hexagonal La2O3, Sn_La center, q = -2, S = 1/2, approximately C1 symmetry by r²SCAN on HSE06 geometries (remark: this charge is never the stable one) → combined contribution of all lanthanum atoms to the net spin magnetisation 0.20 electrons, combined contribution of all oxygen atoms to the net spin magnetisation 0.40 electrons, combined contribution of all tin atoms to the net spin magnetisation 0.40 electrons